First-principles data

At the AM05 level, orthorhombic FeO3Sc in Amm2, orthorhombic (remark: not the ground state) shows a magnetic moment per atom of 0.92 μB/atom.

According to HSE12s, cubic GaGd3O in Pm-3m, cubic (remark: not the ground state) has a magnetic moment per atom of 4.51 μB/atom.

According to DFT (LDA), cubic CaHgNi4 in F-43m, cubic has a magnetic moment per atom of 0.00 μB/atom.

At the r²SCAN+rVV10 level, monoclinic CaFeOSe in P21, monoclinic shows a magnetic moment per atom of 0.00 μB/atom.

According to DFT (r2SCAN), monoclinic CuTe4V2 in C2/m, monoclinic has a magnetic moment per atom of 0.55 μB/atom.

According to hybrid DFT (HSE06), PrSeF in P4/nmm has a magnetic moment per atom of 0.67 μB/atom.

At the PBEsol+SOC level, tetragonal AgOPr in P4/nmm, tetragonal shows a magnetic moment per atom of 0.65 μB/atom.

According to HISS, cubic CoMn2Si in F-43m, cubic (on the lattice of Mn2RuSi) has a magnetic moment per atom of 2.34 μB/atom.

At the SCAN level, tetragonal Fe2MnTi3 in P4/mmm, tetragonal (at 8 GPa) shows a magnetic moment per atom of 0.08 μB/atom.

According to DFT (LDA), cubic GaMn in P213, cubic has a magnetic moment per atom of 1.49 μB/atom.

According to rev-vdW-DF2, monoclinic Co2FeHf3Pt6 in C2/m, monoclinic has a magnetic moment per atom of 0.30 μB/atom.

According to LDA+U, orthorhombic Br3ClV in Pmn21, orthorhombic (at 3 GPa) has a magnetic moment per atom of 0.20 μB/atom.